Within r2SCAN molecular dynamics, the recoil ejection of SiF from the surface of Si0.5Ge0.5(100)-(2×1), with one H on each dimer atom, then modified (H replaced by F: 1.6 per nm²) (kick along the outward normal to the group SiF as a whole, which has 1 Si-Si and 2 Si-Ge bonds to the surface and whose Si lies 1.55 Å below the highest atom, 1.22 nm² cell at 0 K, one trajectory after a recoil of 7.872 eV) is found to have a net spin moment inside the atomic spheres of the SiF at 10.3 fs of 0.00 μB, a net spin moment inside the atomic spheres of the SiF at 19.3 fs of 0.00 μB, a net spin moment inside the atomic spheres of the SiF at 32.8 fs of 0.00 μB, a net spin moment inside the atomic spheres of the SiF at 47.8 fs of 0.00 μB, a net spin moment inside the atomic spheres of the SiF at 64.3 fs of 0.00 μB and a net spin moment inside the atomic spheres of the SiF at 83.8 fs of 0.00 μB.